Mn3FeGe2 [Ibam], (010) surface by r²SCAN → adsorption energy of H by r2SCAN 0.235 eV, adsorption energy of CO by r2SCAN -0.90 eV, adsorption energy of H less that of CO by r2SCAN 1.13 eV